Calculated properties

DFT (r2SCAN) predicts that Ti2Ge [P-62m] has an average volume per atom of 16.3 Å³/atom.